Simulation summary

| Compound | Symmetry | Case | Functional | Remark | Result |
|---|---|---|---|---|---|
| La4AgAl | P4/mmm, #123 | - | r2SCAN+rVV10 | - | N(E) within ~0.2 eV of EF 1.036 states/eV per atom |
| Cd2Zn3S2Te3 | R3m, #160 | - | PET-OMat-S (machine-learned potential) | - | cell volume per atom 28 A^3/atom |
| MgGa3(111) surface | Pm-3m, #221 | t_film = 7.2 Å | GGA-PBEsol | - | E_vac − EF 4.0 eV |
| Ti2Ni | - | (101) surface slab, roughly 14 Å in thickness, a {310} face of the cubic parent, outermost titanium substituted with zirconium | GGA-PBEsol | - | N(E) within ~0.2 eV of EF 0.919 states/eV per atom |
| Cd2ZnTe3(100) surface | C2, #5 | t_film = 6.7 Å | HISS+SOC | - | valence band maximum below the vacuum level 5.9 eV |
| Al2BP2As | P3m1, #156 | silicon substituting for aluminum (site 4 of 4), 1/16 substitution | TASK | doubtful | calculated width of the largest electronic gap close to EF 1.109 eV |
| Cs2TiClBr5(100) surface | I4mm, #107 | t_film = 11.2 Å | r2SCAN meta-GGA | - | valence band maximum below the vacuum level 6.6 eV |
| NbTi2SiC4(11-20) surface | P3m1, #156 | t_film = 6.5 Å | optB88-vdW | - | N(E) within ~0.2 eV of EF 0.426 states/eV per atom |
| Rb2MgClBr3(100) surface | Immm, #71 | t_film = 10.0 Å | HSE12+SOC | - | calculated direct band gap 5.266 eV |
| Sc4Ni8Pt8Zn3Au | Fmm2, #42 | - | PET-OMat-S (machine-learned potential) | - | highest Gamma-point phonon wavenumber of the calculated cell 338.6 cm-1; alloy formation enthalpy from the Imm2 parent compounds ScNi2Pt2Au and ScNi2Pt2Zn -7.139 meV atom⁻¹ |
| GeSi7 | P-4m2 | neutral Ge interstitial, 64-atom cell, Ge-rich | GGA-PBEsol | doubtful | formation energy E_f 3.2 eV |
| CsK2InBr4 | I4/mmm | - | PET-OMAD-S (machine-learned potential) | - | Voigt–Reuss–Hill shear modulus 6.55 GPa; Young's modulus (Voigt–Reuss–Hill average) 17.11 GPa; C11 35.23 GPa; C12 3.85 GPa; C13 4.53 GPa; C33 36.52 GPa |
| CdZn2S3 | P31m | As substituting for S (next to 2 Cd and 2 Zn), 1 in 18 | r2SCAN meta-GGA | - | lattice constant a 6.787 angstrom; unit cell dimension c 6.489 angstrom; average distance from the dopant site to its 4 nearest neighbors 2.478 angstrom; ΔV/V (per-atom volumes) 0.676 % |
| P4N6O | Pnnm | - | r2SCAN meta-GGA | - | cell volume per atom 13 A^3/atom |
| RaAg2SnS4 | I222 | (010) surface, 7.2 Å film | PET-MAD-S 1.6 (machine-learned potential) | - | surface energy 0.3 J m⁻² |
| HfNb2Sn | P21/m | - | HSE12s | - | calculated bandgap 0.0 eV |